Simulation summary

Cs2BeO2 in I4/mmm, #139 was studied in HSE06, where its calculated electronic band gap equals 4.21 eV.
Within PBEsol+SOC, CrAs2 in Pnnm, #58 (remark: not the ground state) is found to have a largest on-site spin moment of 1.934 μB and a maximum absolute m_orb over all atomic sites of 0.008 μB.
Within r²SCAN+SOC, BeZnS2 in Pmn2_1, #31 is found to have a volume of 16.8 A^3/atom.
Within r²SCAN+rVV10, SrMgZn2Ge2 in P-3m1, #164 (ε_biax = -2.4% in the (0001) plane) is found to have a density of states within about 0.2 eV of the Fermi energy of 0.113 states/eV per atom, a strain energy of 13.45 meV/atom and a mean in-plane stress (negative in compression) of -4.565 GPa.
Within LDA, Lu2PdAl6 in P-3m1, #164 is found to have a density of states within about 0.2 eV of the Fermi energy of 0.457 states/eV per atom.
LiAgGa2Te4 in I-4 (+3.6% uniaxial strain along [110]) was studied in HSE06, where its calculated electronic band gap equals 1.85 eV.
CaPtSiGe2 in I4mm, #107 was studied in r²SCAN, where its density of states within about 0.2 eV of the Fermi energy equals 0.310 states/eV per atom.
Within PET-OMAD-S (machine-learned potential), Ga2AsSb in P3m1 (at 8 GPa) (remark: without LO-TO splitting) is found to have a highest Γ-point phonon frequency of 286 cm^-1.
Within PBEsol, Cd2SSe in P-4m2, #115 (ε_biax = +1.5% in the (110) plane) is found to have a strain energy of 1.610 meV/atom and a mean in-plane stress (negative in compression) of 0.652 GPa.
Within r²SCAN+rVV10, GaSb3STe5 in R3m, #160 (P = 2 GPa) is found to have a relative change in volume ΔV/V0 of -5.026 %.
Within MACE-MPA-0 (machine-learned potential), Ca2PbSb2 in Immm, #71 is found to have a bulk modulus B of 36 GPa.
Ca2ZnO3 in Immm, #71 was studied in r²SCAN (remark: without LO-TO splitting), where its highest Γ-point phonon frequency equals 698 cm^-1.